Computed values

compound & space group & system & functional & remark & result \\
\hline
K2HOCl & P21/m & +2% uniaxial strain along [001], other dimensions held & DFT-r2SCAN & - & static k value 6.1 \\
Ti2Hf5C7 & No. 160 & - & PET-OMat-S+D3(BJ) (machine-learned potential) & - & lowest zone-center optical phonon frequency (negative if imaginary) 45.39 cm⁻¹ \\
VCr3S6 & No. 148 & - & DFT-r2SCAN & not the ground state & effective mass of electrons 1.79 m_e \\
RaPdCl6 & No. 166 & - & B3LYP+SOC & - & calculated bandgap 2.20 eV \\
Hf3TiC2N2 & P4mm & - & DFT-HSE06 & - & ΔHf -1.43 eV/atom \\
In2Ga2Se3S & No. 6 & - & DFT-r2SCAN & - & mean nearest-neighbor distance dNN(S) 2.196 Å; mean nearest-neighbor distance dNN(Se) 2.419 Å \\
IrPtAl2 & No. 65 & - & vdW-DF & - & calculated bandgap 0.00 eV \\
LuCuO2 & No. 194 & ε_biax = -1% in the (10-10) plane & DFT-r2SCAN & - & mean atomic volume 14.3 Å^3/atom \\
Zn4O3S & No. 121 & - & DFT-r2SCAN & - & mean atomic volume 13.4 Å^3/atom \\
Ir2CuTa & Fm-3m & - & DFT-PBEsol & - & mean atomic volume 14.3 Å^3/atom \\
ScTiP2 & No. 166 & at p = 15 GPa & DFT-PBEsol & without LO-TO splitting & highest-frequency Γ mode without LO–TO splitting 445 cm⁻¹ \\
Ta2CuRuNi2Ga2 & No. 21 & - & DFT-r2SCAN & - & Debye temperature from elastic constants 319.7 K \\
GaBP2 & P-4m2 & +1% uniaxial strain along [001] & DFT-PBEsol & without LO-TO splitting & highest-frequency Γ mode without LO–TO splitting 673 cm⁻¹ \\
Rb2Mg2PSb & No. 99 & - & TPSSh & - & calculated minimum direct band gap 1.919 eV \\
Al4NAs3 & Pmm2 & - & GFN1-xTB (tight binding) & - & mean atomic volume 18.6 Å^3/atom \\
AgCr4NiSe8 & No. 216 & - & OFR2 & doubtful & calculated bandgap 0.00 eV \\
PbZnSe2 & No. 8 & - & DFT-r2SCAN & - & effective mass of electrons 0.61 m_e \\
SrCO3 & No. 40 & - & DFT-r2SCAN & - & effective mass of electrons 1.09 m_e \\
AgCuIn2Se2S2 & No. 1 & - & DFT-PBEsol & - & mean atomic volume 23.9 Å^3/atom \\
Rh2CuPb & Fm-3m & - & HSEsol+SOC & - & DOS near EF (about ±0.2 eV) 0.291 states/eV per atom; average electron speed at the Fermi level 6.690 10⁵ m/s \\
RbScO2 & No. 122 & - & DFT-PBEsol & - & calculated bandgap 3.58 eV \\
Ca2CdZnSe2S2 & No. 5 & - & DFT-PBEsol & - & calculated minimum direct band gap 1.787 eV \\
In2SeS & No. 160 & - & optB88-vdW & doubtful: it includes the strain energy of another functional's geometry & ΔHf -0.53 eV/atom \\
MoSi2C3 & No. 44 & - & DFT-r2SCAN & - & density 4.652 g cm⁻³; mean NN distance 1.903 Å; unit-cell parameter a 3.031 Å; length of lattice vector b 9.630 Å; c 4.603 Å; ⟨d⟩ from the Mo site to its 4 NNs 2.080 Å \\